Computed values

| compound | space group | functional | Voigt–Reuss–Hill shear modulus [GPa] | E_VRH [GPa] | elastic tensor component C11 [GPa] | elastic tensor component C12 [GPa] | elastic tensor component C13 [GPa] | elastic tensor component C33 [GPa] |
|---|---|---|---|---|---|---|---|---|
| Ti4HfCN4 | R3m | PET-MAD-S 1.6 (machine-learned potential) | 164.0 | 403.2 | 460.1 | 140.7 | 152.3 | 424.0 |